Q: What does DFT-r2SCAN give for Pd GB diffusion in fcc Au (along the Σ7 (321)[-111] symmetric tilt GB) (remark: this method missed its lab check)?
A: The segregation energy from its most stable site in bulk Au (negative if bound) is 0.05 eV.